hafnium titanium carbide Hf7TiC8 in P4/mmm, #123, P-on-C substitution (P(C)) (site 1 of 4), 1 in every 16 substituted / rVV10 (remark: doubtful: it includes the strain energy of another functional's geometry) / substitution energy: 0.82 eV
titanium hafnium tantalum selenide TiHf2TaSe8 in P2/m, #10, Sb-on-Se substitution (Sb(Se)) (site 2 of 4), 1 in every 16 substituted / HSE06+D3(BJ) (remark: doubtful: it includes the strain energy of another functional's geometry) / substitution energy: 1.67 eV
strontium zirconium oxide Sr4Zr4O11 in P1, #1, Y-on-Zr substitution (Y(Zr)) (site 4 of 4), 1 in every 8 substituted / SevenNet-0+D3(BJ) (machine-learned potential) / substitution energy: -0.73 eV
Sr-Ag-Ga-Sn compound Sr2Ag4GaSn3 in C222, #21, Sb-on-Sn substitution (Sb(Sn)) (4-fold site), 1 in every 9 substituted / rev-vdW-DF2 (remark: doubtful: it includes the strain energy of another functional's geometry) / substitution energy: -0.13 eV
lithium oxide in Pnma, #62, Si-on-Li substitution (Si(Li)) (4-fold site), 1 in every 32 substituted / SCAN+rVV10 (remark: doubtful: it includes the strain energy of another functional's geometry) / substitution energy: 4.49 eV
β-Y2Si2O7 in C2/m, Cu substituting for Si, 1 in 6 / r2SCAN+D3(BJ) / substitution energy: 10.71 eV
potassium dichloroiodate in R-3m, #166, Te-on-I substitution (Te(I)), 1 in every 7 substituted / SevenNet-0 (machine-learned potential) / substitution energy: 0.46 eV
scandium osmium germanide Sc4Os7Ge6 in Im-3m, #229, Ta-on-Sc substitution (Ta(Sc)), 1 in every 8 substituted / vdW-DF (remark: doubtful: it includes the strain energy of another functional's geometry) / substitution energy: 1.09 eV
barium magnesium antimonide BaMg2Sb2 in C2/c, #15, Te-on-Sb substitution (Te(Sb)), 1 in every 16 substituted / BLYP (remark: doubtful: it includes the strain energy of another functional's geometry) / substitution energy: 0.14 eV
magnesium metagermanate ilmenite, Mo-on-Mg substitution (Mo(Mg)), 1 in every 8 substituted / r²SCAN / substitution energy: 6.18 eV
Y-Cu-Ga compound YCu4Ga in Cmmm, #65, Zn-on-Ga substitution (Zn(Ga)), 1 in every 6 substituted / r²SCAN / substitution energy: 0.48 eV
In4P2AsSb in I-4, Se substituting for As, 1 in 5 / GGA-PBEsol (remark: doubtful) / substitution energy: -0.32 eV
BaZrAs2O8 in C2/m, #12, Y-on-Ba substitution (Y(Ba)), 1 in every 4 substituted / r²SCAN / substitution energy: 1.81 eV
ZrSn3S6Se2 in P3m1, #156, Te-on-Se substitution (Te(Se)) (next to 3 Zr), 1 in every 6 substituted / SevenNet-l3i5+D3(BJ) (machine-learned potential) / substitution energy: 0.69 eV
BC8 silicon, substitutional vanadium, 1 in every 64 substituted / MACE-MPA-0 (machine-learned potential) / substitution energy: 1.26 eV
HfZrSn in P31m, Na substituting for Hf, 1 in 9 / r²SCAN / substitution energy: 1.50 eV